Calculated properties

## tetragonal ScHfTaO₆ in P4₂nm, #102
r2SCAN results
distance to the next valence band: 0.25 eV

## monoclinic Li₄Ge₉O₂₀ in C2, #5
r2SCAN results
distance to the next valence band: 0.07 eV

## Na2Pd(OH)6 in P-3
r2SCAN+rVV10 results
distance to the next valence band: 0.32 eV

## monoclinic K₂NaPaSe₄ in P2/m, #10
r2SCAN+rVV10 results
distance to the next valence band: 0.12 eV

## triclinic Cs₂LiNbS₄ in P1̄, #2
r2SCAN+rVV10 results
distance to the next valence band: 0.00 eV

## monoclinic Na₂PbThSe₄ in P2/m, #10
r2SCAN+rVV10 results
distance to the next valence band: 0.69 eV

## MgP2 in P43212
r2SCAN results
distance to the next valence band: 0.00 eV

## rhombohedral YInTeSe in R3m, #160
r2SCAN+rVV10 results
distance to the next valence band: 1.10 eV

## Tl4BrCl3 in Pmmm
r2SCAN+rVV10 results
distance to the next valence band: 0.08 eV

## orthorhombic Ag₃PO₄ (silver(I) phosphate) in Pmn2₁, #31
r2SCAN results
distance to the next valence band: 0.00 eV

## Cs3La2DySe6 in C2/m
r2SCAN+rVV10 results
distance to the next valence band: 0.00 eV

## RbLi2AsI6 in R-3
r2SCAN+rVV10 results
distance to the next valence band: 0.01 eV

## triclinic C₁₅H₁₈N₂O in P1, #1
r2SCAN+rVV10 results
distance to the next valence band: 0.11 eV

## tetragonal K₂Li₂TiSe₄ in I4̄2m, #121
r2SCAN+rVV10 results
distance to the next valence band: 0.01 eV

## monocelsian (barium aluminum silicate)
r2SCAN results
distance to the next valence band: 0.00 eV

## orthorhombic Nd₂O₂(CO₃) (neodymium dioxymonocarbonate) in Cmcm, #63
r2SCAN results
distance to the next valence band: 0.05 eV